First-principles data

With r2SCAN, we obtain for Ca2Co2Ni15 (R-3m) a net magnetization of 0.67 Bohr magnetons per atom.
Calculations on tetragonal Ac2SnO2 (I4/mmm, tetragonal) with r2SCAN+rVV10 yield a net magnetization of 0.00 Bohr magnetons per atom.
With r2SCAN+U, we obtain for orthorhombic RbVF4 (Cmmm, orthorhombic) a net magnetization of 0.00 Bohr magnetons per atom.
Calculations on KBeVTe3 (P21/m) with r2SCAN+rVV10 yield a net magnetization of 0.33 Bohr magnetons per atom.